α-quartz SiO$_{2}$, B substituting for Si, net spin 2 μB at charge +1 and 1 μB at charge 0, in a metastable form at charge +1 | DFT (r2SCAN) (remark: the same atoms are lower as another defect; one charge would lose its carrier to a band; one vibration describes it poorly; such barriers missed their lab check, and real ones can be far lower) | classical h⁺ capture barrier (CCD curve crossing, q$_{initial}$ = 0) 0.26 eV
monoclinic HfO2 (space group P21/c), interstitial H next to interstitial N, net spin 0 μB at charge 0 and 1 μB at charge -1 | DFT (r2SCAN) (remark: one charge is never the lowest (negative U); from an extrapolated curve; such barriers missed their lab check, and real ones can be far lower) | classical electron capture barrier at charge 0 from the configuration coordinate diagram 0.23 eV | Marcus barrier for electron capture in charge state 0 0.11 eV
alpha-GaN, Sb substituting for N, net spin 1 μB at charge +3 and 2 μB at charge +2 | DFT (r2SCAN) (remark: the spin is unsure; a lower electronic state was found; one charge would lose its carrier to a band; from an extrapolated curve; such barriers missed their lab check, and real ones can be far lower) | classical electron capture barrier at charge +3 from the configuration coordinate diagram 0.38 eV
Si-I, Si–Sn defect pair (Si$_\text{i}$–Sn$_\text{Si}$), net spin 0 μB at charge +2 and 1 μB at charge +1 | HISS (remark: one charge is never the lowest (negative U); the carrier changes its orbital on the way; from an extrapolated curve; such barriers missed their lab check, and real ones can be far lower) | classical h⁺ capture barrier (CCD curve crossing, q$_{initial}$ = +1) 0.24 eV
beta-Si3N4 (space group P63/m), Hf on Si's site, net spin 1 μB at charge -1 and 0 μB at charge -2 | hybrid DFT (HSE06) (remark: such barriers missed their lab check, and real ones can be far lower) | classical electron capture barrier at charge -1 from the configuration coordinate diagram 0.07 eV | Marcus barrier for electron capture in charge state -1 0.08 eV | Marcus barrier for hole capture in charge state -2 2.33 eV
monoclinic ZrO$_{2}$, Te substituting for O, on the O site with 3 Zr neighbours at a mean 2.09 Å, net spin 1 μB at charge +1 and 0 μB at charge 0 | HISS (remark: it has rearranged away from the named sites; one charge is never the lowest (negative U); the host also self-traps holes; from an extrapolated curve; such barriers missed their lab check, and real ones can be far lower) | classical h⁺ capture barrier (CCD curve crossing, q$_{initial}$ = 0) 1.68 eV
InGaZnO$_{4}$ (indium gallium zinc oxide) (space group P2/m), O self-interstitial, with its cations ordered, net spin 1 μB at charge -1 and 0 μB at charge -2 | DFT (r2SCAN) (remark: one charge is never the lowest (negative U); from an extrapolated curve; such barriers missed their lab check, and real ones can be far lower) | classical h⁺ capture barrier (CCD curve crossing, q$_{initial}$ = -2) 0.15 eV
cubic In$_{2}$O$_{3}$, Cu substituting for In, on the In site with 6 O neighbours at a mean 2.18 Å, net spin 2 μB at charge 0 and 1 μB at charge -1, in a metastable form at charge -1 | DD-r2SCAN (remark: from an extrapolated curve; such barriers missed their lab check, and real ones can be far lower) | classical electron capture barrier at charge 0 from the configuration coordinate diagram 0.02 eV
wurtzite ZnO, Pd substituting for Zn, net spin 2 μB at charge 0 and 1 μB at charge -1 | hybrid DFT (HSE06) (remark: such barriers missed their lab check, and real ones can be far lower) | classical electron capture barrier at charge 0 from the configuration coordinate diagram 0.23 eV | classical h⁺ capture barrier (CCD curve crossing, q$_{initial}$ = -1) 0.58 eV
4H-SiC (space group P63mc), Ca on Si's site, on the quasi-cubic site of Si, net spin 1 μB at charge -1 and 0 μB at charge -2 | DFT (r2SCAN) (remark: such barriers missed their lab check, and real ones can be far lower) | classical electron capture barrier at charge -1 from the configuration coordinate diagram 0.53 eV | Marcus barrier for electron capture in charge state -1 0.81 eV | Marcus barrier for hole capture in charge state -2 0.70 eV
monoclinic Ga$_{2}$O$_{3}$, Mg substituting for Ga, on the Ga site with 6 O neighbours at a mean 2.00 Å, net spin 1 μB at charge 0 and 0 μB at charge -1 | DD-r2SCAN (remark: the carrier changes its orbital on the way; this level is far from its measurements; such barriers missed their lab check, and real ones can be far lower) | classical electron capture barrier at charge 0 from the configuration coordinate diagram 1.04 eV | Marcus barrier for electron capture in charge state 0 1.27 eV
α-Al$_{2}$O$_{3}$ (space group R$\bar{3}$c), S substituting for O, net spin 1 μB at charge +1 and 0 μB at charge 0 | hybrid DFT (HSE06) (remark: one charge is never the lowest (negative U); such barriers missed their lab check, and real ones can be far lower) | classical h⁺ capture barrier (CCD curve crossing, q$_{initial}$ = 0) 0.10 eV | Marcus barrier for hole capture in charge state 0 0.07 eV